1. V-Mo-Pt compound VMoPt4 (Pmmm, No. 47): LDA density of states within about 0.4 eV of the Fermi level 0.676 states/eV per atom
2. manganese iron germanide (Mn6Fe5Ge) (Cmmm, No. 65): PBEsol density 8.639 g/cm³, mean distance to the nearest neighbour 2.389 Å, lattice constant a 3.939 Å, lattice constant b 11.82 Å, lattice constant c 5.627 Å, mean distance from Fe to its 8 nearest neighbours 2.412 Å
3. indium manganese gallium oxide (InMn2GaO6) (R3, No. 146): r2SCAN largest spin moment on one atom 4.123 μB
4. niobium nickel silicide (NbNi2Si2) (I4/mmm, No. 139), (100) facet, 3.6-Å-thick slab: HSE06 density of states within about 0.2 eV of the Fermi level 0.601 states/eV per atom
5. Au-Cu-In compound Au4Cu4In (I4/m, No. 87), (100) facet, 4.0-Å-thick slab: HISS calculated band gap 0.00 eV
6. strontium calcium antimonide (Sr3Ca2Sb3) (P63/mcm, No. 193): HSEsol density of states within about 0.4 eV of the Fermi level 0.245 states/eV per atom
7. Cu-In-Sn compound Cu2InSn (Pmmn, No. 59), (100) facet, 8.2-Å-thick slab: HISS+SOC (remark: doubtful: it includes the strain energy of another functional's geometry) surface energy 0.91 J/m2
8. Pb2Bi2S3Po2 (P-3m1, No. 164), neutral H at an interstitial site, 36-atom supercell, elemental reference states: rVV10 (remark: doubtful: the cell's symmetry or starting geometry may have kept it from a lower structure) formation energy 1.95 eV
9. TaMn4Cd (F-43m): MACE-MPA-0 (machine-learned potential) volume 13.5 Å³/atom
10. sodium strontium arsenide (NaSrAs) (F-43m, No. 216), neutral Li at an interstitial site, calculated in a cell of 24 atoms: DD-RSH-CAM (remark: doubtful) net spin moment of the cell 0.500 μB, largest spin moment on one atom 0.024 μB
11. tantalum aluminum carbide (Ta4AlC3) (P63/mmc, No. 194), substitutional Fe on the Ta site (3-fold site), 4.17% Fe doping: PBEsol density of states within about 0.4 eV of the Fermi level 0.295 states/eV per atom
12. barium lanthanum hafnium oxide (Ba2LaHfO6) (C2/m, No. 12), neutral native Hf interstitial, calculated in a cell of 30 atoms: AM05 (remark: doubtful: the average over energy may be far from the value at the Fermi level itself, and can even change the other way) density of states within about 0.4 eV of the Fermi level 0.091 states/eV per atom
13. In2SnTeO8 (Cmmm), (010) surface, 7.0 Å film: r2SCAN ionization potential 7.89 eV
14. filled skutterudite BaPt4Ge12, substitutional Zn on the Pt site, on 1 of 8 sublattice sites: HISS density of states within about 0.4 eV of the Fermi level 0.377 states/eV per atom
15. tantalum molybdenum nitride (TaMoN) (P4/nmm, No. 129), (110) facet, 6.5-Å-thick slab: HSE06 calculated band gap 0.00 eV
16. GeSi11 (P31m, No. 157), neutral missing Si atom (site 1 of 5), 36-atom supercell, Ge-rich conditions: LDA (remark: doubtful: it includes the strain energy of another functional's geometry) formation energy 3.72 eV